Calculated properties

BePbAsP (R3m) | DFT-PBE | density of states within about 0.4 eV of the Fermi level 0.136 states/eV per atom
Ti3Mo2WSe12 (P-62m, #189) | DFT (LDA) (remark: doubtful: the average over energy may be far from the value at the Fermi level itself, and can even change the other way) | density of states within about 0.4 eV of the Fermi level 0.293 states/eV per atom